First-principles data

Within PBE0-D3(BJ), the gas-phase reaction WF6(CO) → WF6 + CO (remark: a ligand is only loosely held) is found to have a W-C distance to the leaving ligand in the reactant of 4.109 Å, a total Wiberg-Mayer bond order to the leaving ligand of 0.00, a Bader charge on the leaving ligand in the reactant of 0.01 e and an electronic dissociation energy to unrelaxed fragments of 5 kJ/mol.

Within PBE0-D3(BJ), the gas-phase reaction W(iBu)F5 → WF5 + iBu is found to have a W-C distance to the leaving ligand in the reactant of 2.106 Å, a total Wiberg-Mayer bond order to the leaving ligand of 0.90, a relaxed force constant of the bond that breaks of 203 N/m, a Bader charge on the leaving ligand in the reactant of -0.15 e and an electronic dissociation energy to unrelaxed fragments of 300 kJ/mol.

the gas-phase reaction W(CO)5(PH3) → W(CO)4(PH3) + CO was studied in PBE0-D3(BJ), where its W-C distance to the leaving ligand in the reactant equals 2.039 Å, its total Wiberg-Mayer bond order to the leaving ligand equals 0.85, its relaxed force constant of the bond that breaks equals 250 N/m, its Bader charge on the leaving ligand in the reactant equals -0.30 e and its electronic dissociation energy to unrelaxed fragments equals 227 kJ/mol.

Within PBE0-D3(BJ), the gas-phase reaction W(O)Me4 → W(O)Me3 + Me is found to have a W-C distance to the leaving ligand in the reactant of 2.170 Å, a total Wiberg-Mayer bond order to the leaving ligand of 0.78, a relaxed force constant of the bond that breaks of 145 N/m, a Bader charge on the leaving ligand in the reactant of -0.36 e and an electronic dissociation energy to unrelaxed fragments of 304 kJ/mol.

the gas-phase reaction WOF4(CO) → WOF4 + CO was studied in PBE0-D3(BJ), where its W-C distance to the leaving ligand in the reactant equals 2.705 Å, its total Wiberg-Mayer bond order to the leaving ligand equals 0.15, its relaxed force constant of the bond that breaks equals 27 N/m, its Bader charge on the leaving ligand in the reactant equals 0.06 e and its electronic dissociation energy to unrelaxed fragments equals 39 kJ/mol.

the gas-phase reaction W(vinyl)Cl5 → WCl5 + vinyl was studied in PBE0-D3(BJ), where its W-C distance to the leaving ligand in the reactant equals 2.094 Å, its total Wiberg-Mayer bond order to the leaving ligand equals 0.87, its relaxed force constant of the bond that breaks equals 177 N/m, its Bader charge on the leaving ligand in the reactant equals -0.25 e and its electronic dissociation energy to unrelaxed fragments equals 254 kJ/mol.

Within PBE0-D3(BJ), the gas-phase reaction W(nPr)Cl5 → WCl5 + nPr is found to have a W-C distance to the leaving ligand in the reactant of 2.174 Å, a total Wiberg-Mayer bond order to the leaving ligand of 0.79, a relaxed force constant of the bond that breaks of 166 N/m, a Bader charge on the leaving ligand in the reactant of -0.02 e and an electronic dissociation energy to unrelaxed fragments of 235 kJ/mol.